Tm on the Ca site (Tm_Ca) in Ba2CaWO6 (No. 87) was studied in r2SCAN with HSE06 band edges (remark: further charges may be stable), where its luminescence band width at room temperature for capture of a hole by the defect with charge 0 equals 0.63 eV. Ni on the Zn site (Ni_Zn) in Zn3SeS2 (No. 9) (4a site at (0.02, 0.41, 0.01)) was studied in r2SCAN with HSE06 band edges, where its luminescence band width at room temperature for capture of a hole by the defect with charge -1 equals 0.27 eV. N on the O site (N_O) in brownmillerite-type Ca2Al2O5 (on the 8c site with fractional coordinates (0.14, 0.06, 0.48)) was studied in HSE06, where its PL FWHM (300 K, electron capture, initial charge 0) equals 0.74 eV. Within r2SCAN with HSE06 band edges, Zn on the Sc site (Zn_Sc) in ScF3 (No. 221) is found to have a PL FWHM (300 K, electron capture, initial charge 0) of 0.88 eV.